First-principles data

| Compound | Symmetry | Theory | Largest atomic magnetic moment [μB] | Magnetisation μ0M [T] | abs((N_↑ − N_↓)/(N_↑ + N_↓)) at EF [%] | Energetic preference for ferromagnetism over the lowest-lying alternative ordering [meV per magnetic atom] |
|---|---|---|---|---|---|---|
| Ti4MgRb4Te9 | R3m, No. 160 | r2SCAN meta-GGA | 1.00 | 0.00 | 99 | -6 |